{"compound": "Sn2HfSiO8", "space_group": "Cmm2, #35", "system": "cell parameters taken from Sn2GeSiO8", "method": "PBEsol", "avg. NN distance rNN [Å]": 1.866, "mean Hf-site bond distance (CN = 6) [Å]": 2.018}
{"compound": "ordered InTe0.5Se0.375S0.125", "system": "2D sheet, +0.75% in-plane biaxial strain", "method": "PBEsol", "avg. NN distance rNN [Å]": 2.710, "z_max − z_min of the atomic positions [Å]": 5.437, "d_min(In–first shell) [Å]": 2.580, "longest In–X distance (X = first-shell neighbor) [Å]": 2.809}
{"compound": "VMnAg5", "space_group": "Cm, #8", "system": "+2.25% shear deformation between [010] and [001]", "method": "PBEsol", "remark": "not the ground state", "avg. NN distance rNN [Å]": 2.774, "d_min(V–first shell) [Å]": 2.770, "longest V–X distance (X = first-shell neighbor) [Å]": 2.909}
{"compound": "SnSi5Ge6", "space_group": "Pm, #6", "system": "+1.8% shear deformation between [010] and [100]", "method": "PBE", "avg. NN distance rNN [Å]": 2.432, "d_min(Ge–first shell) [Å]": 2.384, "longest Ge–X distance (X = first-shell neighbor) [Å]": 2.636}
{"compound": "RbBr", "space_group": "Fm-3m", "system": "on the lattice of RbCl", "method": "PBEsol", "avg. NN distance rNN [Å]": 3.272, "mean Br-site bond distance (CN = 6) [Å]": 3.272}
{"compound": "PbSnO2", "system": "sheet, -1.5% uniaxial strain along a shortest lattice vector", "method": "PBEsol", "avg. NN distance rNN [Å]": 2.249, "z_max − z_min of the atomic positions [Å]": 2.381, "d_min(O–first shell) [Å]": 2.231, "longest O–X distance (X = first-shell neighbor) [Å]": 2.302, "in-plane transverse strain [%]": 1.556}
{"compound": "YSc2AlN4", "space_group": "I-4m2, #119", "system": "biaxially strained by +1.5% in the (001) plane, cell otherwise fixed", "method": "PBEsol", "avg. NN distance rNN [Å]": 2.182, "d_min(Sc–first shell) [Å]": 2.154, "longest Sc–X distance (X = first-shell neighbor) [Å]": 2.322}
{"compound": "YScInN3", "space_group": "P3m1, #156", "system": "cell parameters taken from YScGaN3", "method": "PBE", "avg. NN distance rNN [Å]": 2.265, "mean In-site bond distance (CN = 6) [Å]": 2.299}